Simulation summary

Formula & Space group & Case & Functional & Remark & Result \\
\hline
Ni$_{2}$FeTaO$_{6}$ & R3 & N on the O site (site 1 of 2), 1 out of 24 & GGA-PBEsol & - & total spin moment per cell 19 μB; max. atomic spin moment m$_{s}$ 3.690 μB \\
L12 Fe$_{3}$Pt & Pm-3m & Sb on the Pt site, 1 out of 8 & BEEF-vdW & doubtful & total spin moment per cell 63.54 μB \\
Ba$_{4}$Hf$_{3}$S$_{10}$ & I4/mmm & In on the Hf site (site 2 of 2), 1 out of 6 & HSE & doubtful & total spin moment per cell 0.499 μB; max. atomic spin moment m$_{s}$ 0.056 μB \\
ZnTa$_{2}$O$_{6}$ & P4$_{2}$/mnm & Na on the Ta site, 1 out of 8 & BLYP & - & total spin moment per cell 3.917 μB; max. atomic spin moment m$_{s}$ 0.924 μB \\
monoclinic ZnWO$_{4}$ & - & Lu on the W site, 1 out of 4 & GGA-PBEsol & - & total spin moment per cell 2.994 μB; max. atomic spin moment m$_{s}$ 0.502 μB \\
wurtzite AlN & P63mc & Ag substituting for Al, 1 in 36 & GGA-PBEsol & - & total spin moment per cell 2 μB; max. atomic spin moment m$_{s}$ 0.400 μB \\
In$_{2}$GaAl$_{3}$N$_{6}$ & Pm & Si on the N site (site 2 of 6), dopant: Si, 16.7% & HSE & doubtful & total spin moment per cell 0.500 μB; max. atomic spin moment m$_{s}$ 0.203 μB \\
rhombohedral Al$_{4}$C$_{3}$ & - & Mn on the Al site (site 2 of 2), 1 out of 16 & PBEsol+SOC & - & total spin moment per cell 3.999 μB; max. atomic spin moment m$_{s}$ 3.457 μB; largest single-atom μ$_{orb}$ (magnitude) 0.002 μB \\
orthorhombic CaGe$_{2}$O$_{5}$ & - & Mn on the Ca site, 1 out of 4 & GGA-PBEsol & - & total spin moment per cell 5 μB; max. atomic spin moment m$_{s}$ 4.358 μB \\
cubic Mg$_{2}$Ge & - & Ir on the Mg site, 1 out of 32 & PBEsol+SOC & doubtful: the moment doesn't fit the electron count, so bands are partly filled on this k-mesh & total spin moment per cell 1.622 μB; max. atomic spin moment m$_{s}$ 0.497 μB; largest single-atom μ$_{orb}$ (magnitude) 0.249 μB \\
Ge-III & - & Cr substitutional (site 1 of 2), 1 out of 48 & GGA-PBEsol & - & total spin moment per cell 2 μB; max. atomic spin moment m$_{s}$ 2.569 μB \\
Zr$_{3}$Pt$_{4}$Sb$_{4}$ & I-42m & neutral missing Sb atom (8-fold site), supercell of 33 atoms & r2SCAN+D3(BJ) & doubtful: the moment doesn't fit the electron count, so bands are partly filled on this k-mesh & total spin moment per cell 0.630 μB; max. atomic spin moment m$_{s}$ 0.065 μB \\
chalcopyrite AgGaS2 & I-42d & Ti substituting for Ga, 1 in 8 & GGA-PBEsol & - & total spin moment per cell 0.924 μB; max. atomic spin moment m$_{s}$ 0.689 μB \\
RaAlO$_{6}$I & P312 & neutral native O interstitial, supercell of 27 atoms & TASK & doubtful: the cell's symmetry or starting geometry may have kept it from a lower structure & total spin moment per cell 2 μB; max. atomic spin moment m$_{s}$ 1.391 μB \\
CuInSi$_{2}$O$_{6}$ & R3 & B on the Si site (site 1 of 2), 1 out of 8 & PBEsol+U & - & total spin moment per cell 1 μB; max. atomic spin moment m$_{s}$ 0.266 μB \\
Zn$_{4}$B$_{6}$O$_{13}$ & I-43m & Ga on the Zn site, 1 out of 8 & GGA-PBEsol & - & total spin moment per cell 0.938 μB; max. atomic spin moment m$_{s}$ 0.130 μB \\